Crystal & System & Method & Remark & Result \\
\hline
w-Al₀.₆₇Sc₀.₃₃N(0001) capacitor with MoO₂-terminated SrMoO₃(001) electrodes under short-circuit boundary conditions & 8 cation planes thick, ordered alloy with zigzag chains of the rarer cation, cubic perovskite SrMoO3 strained to fit the film, single domain, polarity named as it started, at the interface that the polarization points toward & r2SCAN+rVV10 & not checked against measurements; the film didn't stay uniform, so its phase and any polarization are only the starting ones; an electrode reconstructed; an interface reacted & areal density of contacts from the film's Al to the electrode's O 7.2 per nm²; shortest length of contacts from the film's Al to the electrode's O 1.86 Å; mean length of contacts from the film's Al to the electrode's O 1.89 Å; areal density of contacts from the film's Sc to the electrode's O 4.8 per nm²; shortest length of contacts from the film's Sc to the electrode's O 2.15 Å; mean length of contacts from the film's Sc to the electrode's O 2.25 Å \\
w-AlN(0001) capacitor with MoO₂-terminated SrMoO₃(001) electrodes under short-circuit boundary conditions & 8 cation planes thick, cubic perovskite SrMoO3 strained to fit the film, single domain, at the interface that the polarization points away from & r2SCAN+rVV10 & not checked against measurements; an electrode reconstructed; an interface reacted & areal density of contacts from the film's Al to the electrode's O 4.0 per nm²; shortest length of contacts from the film's Al to the electrode's O 1.80 Å; mean length of contacts from the film's Al to the electrode's O 1.82 Å; areal density of contacts from the film's N to the electrode's Mo 10.7 per nm²; shortest length of contacts from the film's N to the electrode's Mo 1.88 Å; mean length of contacts from the film's N to the electrode's Mo 2.08 Å \\